First-principles data

Task: estimate the PET-OMat-S (machine-learned potential) result for Zr₂HfCN₂ (C2/m) (-0.5% (001) biaxial strain).
Answer: E(ε) − E(0) 0.869 meV per atom and mean in-plane stress (negative in compression) -2.270 GPa

Task: estimate the PET-OMat-S (machine-learned potential) result for Al₃GaS₆ (R3) (-0.8% (0001) biaxial strain).
Answer: E(ε) − E(0) 1.434 meV per atom and mean in-plane stress (negative in compression) -1.617 GPa

Q: What does PET-OMat-S (machine-learned potential) give for Gd₂GeSi (Amm2) (+1.6% (001) biaxial strain)?
A: The E(ε) − E(0) is 6.253 meV per atom and the mean in-plane stress (negative in compression) is 2.554 GPa.

Q: What does GFN1-xTB (tight binding) give for CSi₉ (Cm) (-1.2% axial strain in the [001] direction)?
A: The E(ε) − E(0) is 1.491 meV per atom and the uniaxial tensile stress (negative in compression) is -2.046 GPa.

Task: estimate the PET-OMat-S (machine-learned potential) result for Ta₃Ti₃C₄N₂ (P4mm) (strained +1.2% in shear between [110] and [001]).
Answer: E(ε) − E(0) 0.614 meV per atom and stress in shear 1.585 GPa

Task: estimate the DFT-PBEsol result for CaCu5-type Co₅La (+2.4% biaxial (112̄0) strain at constant perpendicular cell length) (remark: doubtful).
Answer: E(ε) − E(0) 14.68 meV per atom

Task: estimate the DFT-PBEsol result for marcasite-type RuAs2 (Pnnm) (+2.4% biaxial strain in the (001) plane, other dimensions held).
Answer: E(ε) − E(0) 25.61 meV per atom and mean in-plane stress (negative in compression) 9.954 GPa

Q: What does DFT-PBEsol give for InSc₆N₇ (R3̄m) (-2% (0001) biaxial strain)?
A: The E(ε) − E(0) is 14.62 meV per atom and the mean in-plane stress (negative in compression) is -10.35 GPa.

Task: estimate the DFT-PBEsol result for PtKS₆I (P312) (+1.5% biaxial (101̄0) strain at constant perpendicular cell length).
Answer: E(ε) − E(0) 1.856 meV per atom and mean in-plane stress (negative in compression) 0.716 GPa

Q: What does MACE-MPA-0+D3(BJ) (machine-learned potential) give for wurtzite magnesium oxide (P6₃mc) (-2.4% axial strain in the [11̄00] direction)?
A: The E(ε) − E(0) is 2.698 meV per atom and the uniaxial tensile stress (negative in compression) is -3.006 GPa.

Task: estimate the GFN1-xTB (tight binding) result for Ga₆P₃As₂Sb (Cm) (+2% (010) biaxial strain).
Answer: E(ε) − E(0) 7.364 meV per atom and mean in-plane stress (negative in compression) 2.417 GPa

Task: estimate the GFN1-xTB (tight binding) result for SnGeSi₄ (Cm) (+2.4% axial strain in the [100] direction).
Answer: E(ε) − E(0) 5.015 meV per atom and uniaxial tensile stress (negative in compression) 2.589 GPa

Q: What does DFT-PBE give for Zn₂SnO₄ (zinc orthostannate) (Pbam) (+1% biaxial (001) strain at constant perpendicular cell length)?
A: The E(ε) − E(0) is 2.053 meV per atom and the mean in-plane stress (negative in compression) is 3.026 GPa.

Q: What does PET-OMat-S (machine-learned potential) give for L21 InCu₂La (-3% axial strain in the [111] direction)?
A: The E(ε) − E(0) is 3.588 meV per atom and the uniaxial tensile stress (negative in compression) is -2.184 GPa.

Task: estimate the rigid-ion Morse (force field) result for NiO (nickel oxide) (R3̄m) (-2.4% axial strain in the [0001] direction).
Answer: E(ε) − E(0) 4.785 meV per atom and uniaxial tensile stress (negative in compression) -6.833 GPa

Task: estimate the PET-MAD-S 1.6 (machine-learned potential) result for GeSi9C2 (P3m1) (+2.25% biaxial strain in the (0001) plane, other dimensions held).
Answer: E(ε) − E(0) 11.51 meV per atom and mean in-plane stress (negative in compression) 4.556 GPa

Task: estimate the DFT-PBEsol result for ZnCdSe₂ (R3m) (+3% (0001) biaxial strain).
Answer: E(ε) − E(0) 12.61 meV per atom and mean in-plane stress (negative in compression) 2.727 GPa

Q: What does DFT-PBE give for Ti₂CaBaO₆ (P4mm) (+1.5% (001) biaxial strain)?
A: The E(ε) − E(0) is 2.033 meV per atom and the mean in-plane stress (negative in compression) is 1.751 GPa.

Task: estimate the Stillinger-Weber (force field) result for ZnCd₂SeTe₂ (P3m1) (+1.5% biaxial (0001) strain at constant perpendicular cell length).
Answer: E(ε) − E(0) 4.956 meV per atom and mean in-plane stress (negative in compression) 1.732 GPa

Q: What does DFT-PBEsol give for TaZr₂HfO₈ (P4̄m2) (-2% (100) biaxial strain)?
A: The E(ε) − E(0) is 9.795 meV per atom and the mean in-plane stress (negative in compression) is -6.983 GPa.

Task: estimate the SevenNet-l3i5 (machine-learned potential) result for Zn₂CdMgO₄ (P3m1) (+2.25% (112̄0) biaxial strain).
Answer: E(ε) − E(0) 7.129 meV per atom and mean in-plane stress (negative in compression) 3.863 GPa

Task: estimate the PBE+D3 result for CuPt-ordered GaInSb₂ (-1% axial strain in the [112̄0] direction) (remark: doubtful: it includes the strain energy of another functional's geometry).
Answer: E(ε) − E(0) 2.368 meV per atom

Task: estimate the rigid-ion Morse (force field) result for Cr₂O₃ (chromia) (R3̄c) (-0.5% (112̄0) biaxial strain).
Answer: E(ε) − E(0) 0.609 meV per atom and mean in-plane stress (negative in compression) -2.009 GPa

Q: What does EAM (force field) give for Al₄Ni₃Co (R3̄m) (+3% (0001) biaxial strain)?
A: The E(ε) − E(0) is 21.74 meV per atom and the mean in-plane stress (negative in compression) is 9.689 GPa.